Simulation summary

## 4H-silicon carbide, substitutional As impurity at the Si site next to a C vacancy (As(Si)–V(C)), on the hexagonal C and hexagonal Si sites, net moment 1 μB at charge +2 and 0 μB at charge +1
HSE06 results
remark: such values missed their lab check
emission width at 0 K (electron capture at charge +2): 0.36 eV

## beta-silicon nitride, substitutional As impurity at the N site (As(N)), N site surrounded by 3 Si atoms averaging 1.74 Å away, m_tot(q = -3) = 1 μB, m_tot(q = -4) = 0 μB
DD-r2SCAN results
remark: it has rearranged away from the named sites; one charge is never the lowest (negative U); an unsure charge correction; such values missed their lab check
emission width at 0 K (hole capture at charge -4): 0.48 eV

## diamond cubic Si [Fd-3m], interstitial Cr, net spin 5 μB at charge +1 and 4 μB at charge 0
r2SCAN results
remark: such values missed their lab check
emission width at 0 K (hole capture at charge 0): 0.08 eV

## wurtzite gallium(III) nitride [P6₃mc], substitutional Si impurity at the Ga site next to a N vacancy (Si(Ga)–V(N)), total spin moment of 1 μB in the +3 charge state and 0 μB in the +2 charge state, with a metastable structure in the +2 charge state
HISS results
remark: one charge is never the lowest (negative U); the pair isn't bound at some charges; such values missed their lab check
emission width at 0 K (electron capture at charge +3): 0.43 eV

## low quartz (silicon dioxide), substitutional As impurity at the Si site (As(Si)), spin-polarized, total moment 0 μB at charge state +1 and 1 μB at charge state 0
r2SCAN results
remark: one charge is never the lowest (negative U); such values missed their lab check
emission width at 0 K (electron capture at charge +1): 0.51 eV

## m-hafnium dioxide, substitutional Re impurity at the Hf site (Re(Hf)), spin-polarized, total moment 2 μB at charge state +1 and 3 μB at charge state 0
DD-r2SCAN results
remark: a lower electronic state was found; such values missed their lab check
emission width at 0 K (electron capture at charge +1): 0.58 eV

## α-aluminium oxide [R3̄c], C interstitial (Cᵢ), spin-polarized, total moment 0 μB at charge state 0 and 1 μB at charge state -1
r2SCAN results
remark: a lower electronic state was found; such values missed their lab check
emission width at 0 K (electron capture at charge 0): 0.72 eV
emission width at 0 K (hole capture at charge -1): 0.72 eV

## monoclinic ZrO2 [P21/c], W on Zr's site, net spin 0 μB at charge +2 and 1 μB at charge +1
HSE06 results
remark: such values missed their lab check
emission width at 0 K (electron capture at charge +2): 0.57 eV